First-principles data

We ran PBEsol+DMFT on cubic Sc₂NiAg (space group #225) and found that its maximum long-time d-shell magnetic moment in the paramagnetic phase is 0.082 Bohr magnetons, its instantaneous d-shell moment (maximum over sites) is 1.015 Bohr magnetons and its quasi-particle mass in units of the bare band mass is 1.108.